ordered Sn0.875Ge0.125 (P-43m) (+1.5% biaxial strain in the (110) plane) was studied in r²SCAN, where its calculated band gap equals 0.00 eV.
A sheet of ZrNCl (-1.5% uniaxial strain in its plane, at right angles to a shortest lattice vector) was studied in PBEsol, where its calculated smallest direct gap equals 2.113 eV.
Within PBE, MoFeB (Fmmm) (+2% biaxial strain in the (001) plane) is found to have a longest distance from Fe to its first shell of neighbours of 2.967 Å and a strain normal to the (001) plane of -1.405 %.
Within PBE+U+D3(BJ)-ATM, ScCu2AlO4 (P-3m1) (on the lattice of ScCu2GaO4) is found to have a calculated band gap of 2.26 eV.
Within PBEsol, Na4IrO4 (I4/m) (at 10 GPa) is found to have a lowest optical phonon at the zone centre (negative if imaginary) of 157.0 cm⁻¹.
Within PBEsol, FeCoPtNi (Pmmm) is found to have a density of states within about 0.2 eV of the Fermi level of 0.714 states/eV per atom, a spin polarisation near the Fermi level of -41.28 % and a largest spin moment on one atom of 2.844 μB.
Within LDA, a sheet of Sc2Ge2Se5 (+2% biaxial strain in its plane) is found to have a mean distance to the nearest neighbour of 2.684 Å, a height between the outermost atoms of 12.32 Å, a shortest distance from Se to its first shell of neighbours of 2.582 Å and a longest distance from Se to its first shell of neighbours of 2.840 Å.
MnCoSn2 (Fm-3m) was studied in LAK (remark: not the ground state), where its net magnetic moment equals 1.08 μB/atom.
Within TPSS, Pb3ZrTi2O9 (Cm) is found to have a calculated smallest direct gap of 2.587 eV.
CaMgAsI (Pmm2) (+1% biaxial strain in the (001) plane) was studied in PBEsol, where its lattice constant a equals 4.544 Å, its lattice constant b equals 4.761 Å, its lattice constant c equals 6.652 Å, its density equals 3.072 g/cm³, its mean distance to the nearest neighbour equals 2.727 Å and its shortest distance from I to its first shell of neighbours equals 3.064 Å.
LaPt5 (P6/mmm) (+3.6% shear strain between [1-100] and [11-20]) was studied in r²SCAN (remark: doubtful), where its density of states within about 0.2 eV of the Fermi level equals 0.690 states/eV per atom.
Within optB88-vdW, FeMn3 (Pm-3m) (remark: doubtful) is found to have a calculated band gap of 0.00 eV.
Ga2AlP3 (C222) (+3% biaxial strain in the (010) plane) was studied in PET-OMAD-S (machine-learned potential), where its energy relative to the unstrained cell equals 12.78 meV/atom and its mean in-plane stress, positive in tension equals 3.295 GPa.
Mg3GaN (Pm-3m) was studied in PBEsol, where its volume equals 15.5 Å³/atom.
TlAgNiF4 (I4mm) was studied in LDA+U, where its net magnetic moment equals 0.29 μB/atom.
alpha-aluminum oxide was studied in r²SCAN, where its calculated smallest direct gap equals 7.063 eV. Experiment gives it a band gap of 8.8 eV (α (sapphire)).